DFT results

* amorphous InGaZnO₄ generated with a cooling rate of 3 K/ps, Ga atom (bonded to 4 O; 3.85 Å from the defect) at interstitial H (charge -1; as H on metal; nearest metals Zn at 1.8 Å, Zn at 2.0 Å, Ga at 2.0 Å, Ga at 2.8 Å and Zn at 3.1 Å): r2SCAN meta-GGA (remark: not checked against measurements; a learned potential made the glass; usually not the lowest form at this charge; without the cell's charged background, about 0.2 eV higher per unit of positive charge; with the core hole its sign may differ) initial-state Ga 1s core-level binding energy shift relative to the Ga average in the defect-free film -0.10 eV, initial-state gallium 1s core-electron binding energy minus that of the same atom without the defect -0.26 eV